Computed values

- gaseous GeCl2(thf), name: dichloro(tetrahydrofuran)germanium: G0W0@ωB97X-D3(BJ)//ωB97X-D3(BJ) (remark: not checked against measurements) electron binding energy of occupied level 24, numbered downward from the highest with degenerate levels taken together 33.0 eV